Simulation summary

The reaction [C4H7O2]* + HfCl4 → Cl* + [C4H7O2]HfCl3 at a full inhibitor layer of butanoic acid (bound by nPrCOOH + OH* → C4H7O2* + H2O; 3.4 per nm²), less one molecule per cell, on amorphous SiO2 with 4.1 OH per nm² (1.45 nm² cell, gas at 10 Pa) was studied in transition-state theory on optB88-vdW//r2SCAN+rVV10 (remark: not checked against measurements; a higher saddle may lie on the way; an unconfirmed saddle; one patch of a glass that a learned potential made; the separated products may be too high; the slab has a lower form; with estimated vibrations), where its log10 of the site-normalized net reaction rate in s⁻¹ at 150 °C, with competing channels neglected equals -10.6, its log10 of the site-normalized net reaction rate in s⁻¹ at 250 °C, with competing channels neglected equals -5.1 and its log10 of the site-normalized net reaction rate in s⁻¹ at 350 °C, with competing channels neglected equals -2.0.